Calculated properties

PET-OMAD-S (machine-learned potential) run on 2H delafossite copper(I) gallium oxide, -0.5% (0001) biaxial strain finished: wavenumber of the lowest-lying optical phonon at the Brillouin zone centre (negative if imaginary) = 47.45 1/cm
AM05 run on trilithium nitride in P6/mmm, +1% (0001) biaxial strain finished: wavenumber of the lowest-lying optical phonon at the Brillouin zone centre (negative if imaginary) = -59.65 1/cm
GFN1-xTB (tight binding) run on indium mononitride, -2.25% biaxial strain in (101̄0), no Poisson relaxation finished: wavenumber of the lowest-lying optical phonon at the Brillouin zone centre (negative if imaginary) = 65.17 1/cm
GGA-PBE run on CsMgF3 in Pm-3m, on the lattice of RbMgF3 finished: wavenumber of the lowest-lying optical phonon at the Brillouin zone centre (negative if imaginary) = 167.5 1/cm, relative permittivity ε_r (electronic contribution, averaged over directions) = 2.492, isotropically averaged refractive index n(λ → ∞) = 1.579, birefringence (n_e − n_o) = 0.000